First-principles data

trigonal BiTaSrO6 (P312) by MACE-MPA-0 (machine-learned potential) -> bulk modulus B 77 GPa